Calculated properties

At the DFT-PBEsol level, the band of the Hf-N stretch of N bonded to two C and Hf (mixed with the rock of CH3 bonded to N; symmetric N-C stretch of CH3 bonded to N; one mode per cell) at the reacting site after the step O-H* + HfCp(NMe2)3 → O-Hf(NMe2)3* + CpH on α-cristobalite SiO2(101) with 4.9 single silanols per nm² (1.6 nm² cell) (remark: the product may have lower forms) shows a mean length of the stretching bonds of 2.020 Å.